Simulation summary

1. As$_{3}$PY$_{4}$ [Cmmm]: r2SCAN unscreened intraband plasma energy 1.67 eV, first (lowest) plasmon energy 10.87 eV, α$_{s}$ (opaque sample) 63 %, visible light transmission (VLT) through a 10 nm film 41 %, spectral extent of optical hyperbolicity 0.00 eV, average interband ε₂ between 800 and 2500 nm 5.9
2. Ba$_{2}$Fe$_{11}$Ge$_{2}$O$_{22}$ [P-3m1]: r2SCAN+U μ$_{0M}$ 0.38 T, spin polarization of the density of states at the Fermi level -100 %
3. Sc4C2O [R-3m]: r2SCAN number of electrons in occupied 3d states per Sc atom 1.7, occupied Sc 3d band center relative to the Fermi level -2.73 eV, number of electrons in occupied 2p states per C atom 3.5, occupied C 2p band center relative to the Fermi level -2.36 eV, number of electrons in occupied 2p states per O atom 5.0, occupied O 2p band center relative to the Fermi level -5.78 eV
4. Au$_{2}$Mg$_{3}$Y$_{3}$Zn [P-62m]: r2SCAN density of states at the Fermi level 0.68 per eV per atom
5. MnRuSbTi [F-43m]: r2SCAN bandgap pressure coefficient α$_{P}$ -5.3 meV/GPa, theoretical dE_g/d ln V 1.15 eV, theoretical derivative of the smallest direct gap with respect to ln V -0.55 eV, incompressibility K 218 GPa
6. Ag$_{2}$Ba$_{2}$F$_{7}$ [C2/m]: r2SCAN B/G 3.14, v$_{l}$ 3.51 km s⁻¹, speed of sound (transverse waves) 1.66 km s⁻¹, average sound velocity 1.87 km s⁻¹, Θ$_{D}$ 216 K, minimum lattice contribution to the thermal conductivity 0.57 W m⁻¹ K⁻¹
7. CuCo2O4 [I41/amd]: r2SCAN+U Co NQCC (absolute value) 13.9 MHz, position of the highest-frequency peak in the cobalt NQR spectrum 2.98 MHz, EFG V$_{zz}$ (O) -1.51 ×10²¹ V/m², EFG asymmetry parameter η at the O site 0.96, O NQCC (absolute value) 0.932 MHz, position of the highest-frequency peak in the oxygen NQR spectrum 0.248 MHz
8. CrNi$_{3}$P$_{4}$ [Pm]: r2SCAN (remark: metallic, and in good metals electrons carry most of the heat) B/G 1.59, v$_{l}$ 6.50 km s⁻¹, speed of sound (transverse waves) 3.81 km s⁻¹, average sound velocity 4.22 km s⁻¹, Θ$_{D}$ 546 K, minimum lattice contribution to the thermal conductivity 1.5 W m⁻¹ K⁻¹